Relaxed structures from a DFT study of the etch step *Ga + *AsH2 + HF(g) → *Ga-F + AsH3(g) (HF turning AsH2 into AsH3; once the site has reacted with 1 HF) on GaAs(110), with one OH on each top Ga and one H on each top As

They can include metastable forms and reference structures, such as a clean host or a free molecule. Learned potentials proposed many of the starting structures, and made any amorphous part.

A slab (As29F2Ga30H23O12), relaxed in r2SCAN+rVV10 with the first 42 atoms held:
96
Lattice="11.9803 0 0 0 11.2952 0 0 0 27.5" pbc="T T F"
H 0.693 4.458 6.005
H 4.683 4.457 6.003
H 8.671 4.458 6
H 0.688 10.106 6.002
H 4.677 10.106 6
H 8.676 10.107 6.001
O 3.862 4.509 6.504
O 7.853 4.507 6.505
O 11.853 4.505 6.507
O 3.858 10.156 6.504
O 7.857 10.155 6.505
O 11.848 10.156 6.504
H 2.028 2.266 6.864
H 6.022 2.264 6.863
H 10.014 2.266 6.864
H 2.027 7.912 6.863
H 6.022 7.912 6.863
H 10.016 7.911 6.863
Ga 0.007 5.607 7.942
Ga 4 5.609 7.94
Ga 7.993 5.608 7.94
Ga 0.006 11.257 7.94
Ga 3.999 11.257 7.94
Ga 7.994 11.256 7.94
As 2.003 1.36 8.065
As 5.997 1.359 8.065
As 9.991 1.36 8.066
As 2.004 7.007 8.065
As 5.997 7.007 8.065
As 9.991 7.006 8.065
Ga 1.995 2.848 10.015
Ga 5.989 2.847 10.014
Ga 9.982 2.848 10.015
As 0 4.254 9.992
As 3.993 4.253 9.988
As 7.986 4.253 9.988
Ga 1.995 8.495 10.015
Ga 5.989 8.495 10.014
Ga 9.983 8.493 10.014
As -0.001 9.901 9.988
As 3.993 9.901 9.988
As 7.987 9.9 9.988
Ga -0.001 0.005 11.985
As 1.996 1.413 11.987
As 5.984 1.377 11.95
As 9.981 1.417 11.992
Ga 4.009 5.617 12.022
Ga 0 5.67 11.987
Ga 7.981 5.673 11.983
As 2.016 7.066 12.014
As 5.973 7.078 12.015
As 9.98 7.08 11.987
Ga 3.974 11.268 12.043
Ga 7.989 11.293 11.964
Ga 1.99 2.858 13.948
Ga 6.102 2.857 13.851
Ga 9.992 8.543 13.942
As 7.952 9.891 13.948
Ga 9.998 2.856 13.967
As 4.044 4.178 14.037
As 0.001 4.268 13.977
As 8.033 4.302 14.002
Ga 1.995 8.488 14.015
Ga 5.968 8.463 14.043
As 0.003 9.928 13.991
As 3.996 9.923 14.121
F 6.49 1.52 15.194
Ga 7.773 0.151 15.804
As 1.815 1.433 15.9
As 9.855 1.385 15.925
As 1.975 6.947 15.926
As 9.993 7.092 15.885
Ga 11.924 5.616 16.025
As 5.981 6.949 15.986
Ga 3.961 5.548 16.081
Ga 8.048 5.642 16.085
Ga 11.845 11.267 16.056
Ga 3.565 11.097 16.269
H 1.878 2.336 17.101
H 9.843 2.286 17.126
H 2.021 7.853 17.124
H 10.057 7.991 17.091
F 4.785 0.71 17.229
H 5.987 7.882 17.168
O 7.043 10.622 17.197
O 11.581 4.52 17.434
O 2.924 9.838 17.436
O 3.67 4.505 17.526
O 8.206 4.523 17.488
O 11.922 10.148 17.461
H 6.277 11.135 17.505
H 0.878 9.968 17.65
H 4.396 3.913 17.748
H 9.11 4.535 17.828
H 0.339 4.429 18.044
H 3.328 9.98 18.299

A slab (As29F2Ga30H23O12), relaxed in r2SCAN+rVV10 with the first 42 atoms held:
96
Lattice="11.9803 0 0 0 11.2952 0 0 0 27.5" pbc="T T F"
H 0.693 4.458 6.005
H 4.683 4.457 6.003
H 8.671 4.458 6
H 0.688 10.106 6.002
H 4.677 10.106 6
H 8.676 10.107 6.001
O 3.862 4.509 6.504
O 7.853 4.507 6.505
O 11.853 4.505 6.507
O 3.858 10.156 6.504
O 7.857 10.155 6.505
O 11.848 10.156 6.504
H 2.028 2.266 6.864
H 6.022 2.264 6.863
H 10.014 2.266 6.864
H 2.027 7.912 6.863
H 6.022 7.912 6.863
H 10.016 7.911 6.863
Ga 0.007 5.607 7.942
Ga 4 5.609 7.94
Ga 7.993 5.608 7.94
Ga 0.006 11.257 7.94
Ga 3.999 11.257 7.94
Ga 7.994 11.256 7.94
As 2.003 1.36 8.065
As 5.997 1.359 8.065
As 9.991 1.36 8.066
As 2.004 7.007 8.065
As 5.997 7.007 8.065
As 9.991 7.006 8.065
Ga 1.995 2.848 10.015
Ga 5.989 2.847 10.014
Ga 9.982 2.848 10.015
As 0 4.254 9.992
As 3.993 4.253 9.988
As 7.986 4.253 9.988
Ga 1.995 8.495 10.015
Ga 5.989 8.495 10.014
Ga 9.983 8.493 10.014
As -0.001 9.901 9.988
As 3.993 9.901 9.988
As 7.987 9.9 9.988
As 5.98 1.373 11.946
Ga 0.004 0 11.991
As 1.999 1.406 11.983
As 9.98 1.409 11.989
Ga 4.004 5.62 12.019
Ga 0.007 5.687 11.978
Ga 7.978 5.68 11.98
As 2.018 7.079 12.023
As 5.971 7.077 12.013
As 9.977 7.088 11.992
Ga 3.975 11.253 12.047
Ga 7.985 11.289 11.97
Ga 6.107 2.848 13.846
Ga 1.981 2.846 13.943
Ga 10.002 2.889 13.929
As 4.041 4.161 14.021
As 0.01 4.28 13.958
As 8.026 4.309 13.995
Ga 5.938 8.449 14.049
Ga 2.006 8.495 14.042
Ga 9.99 8.552 13.951
As 0.006 9.927 14.004
As 7.929 9.884 13.96
As 3.993 9.934 14.134
F 6.541 1.505 15.181
Ga 7.869 0.193 15.761
As 1.822 1.448 15.908
As 9.911 1.441 15.892
As 1.987 6.924 15.941
As 9.996 7.087 15.88
Ga 11.929 5.606 16.018
As 5.97 6.911 15.989
Ga 3.953 5.489 16.082
Ga 8.057 5.63 16.091
Ga 11.868 11.286 16.055
Ga 3.607 11.161 16.293
H 9.843 2.331 17.098
H 1.851 2.381 17.085
H 10.066 7.981 17.089
H 2.016 7.777 17.173
H 5.95 7.831 17.182
F 2.723 9.84 17.172
O 4.767 0.74 17.313
O 7.196 10.756 17.27
H 5.606 0.263 17.442
O 11.555 4.52 17.428
O 3.657 4.424 17.505
O 8.274 4.502 17.479
O 11.78 10.211 17.495
H 4.268 3.683 17.596
H 0.703 9.956 17.731
H 9.189 4.539 17.791
H 0.322 4.387 18.019
H 7.691 10.996 18.059
